Computed values

r2SCAN meta-GGA gives SrCaAu2Ge2 (P-3m1) a stiffness coefficient c11 of 140 GPa, a stiffness coefficient c12 of 58.8 GPa, a stiffness coefficient c13 of 42.5 GPa, a stiffness coefficient c33 of 58.7 GPa, a stiffness coefficient c44 of 30.6 GPa and a stiffness coefficient c14 of 2.3 GPa.
r2SCAN+U predicts that Cu1 Ni1 O7 P2 (C2) has an electron effective mass m_n* (density of states) of 16 mₑ, a 300 K effective density of conduction-band states N_C of 1.7e+21 cm^-3, an energy difference from the first conduction band to the next with the same spin of 2.61 eV, an effective hole mass of 8.2 mₑ, a hole density-of-states effective mass of 7.1 mₑ and a hole effective density of states (Nv) at 300 K of 4.7e+20 cm^-3.
r2SCAN meta-GGA gives In2 Ru1 Sc2 (I4/mmm) a formation energy per atom of -0.5 eV/atom.
r2SCAN meta-GGA gives Ni8Rh2Sn (C2/m) a spontaneous magnetization of 0.54 T and a spin polarisation at the Fermi level of -57 %.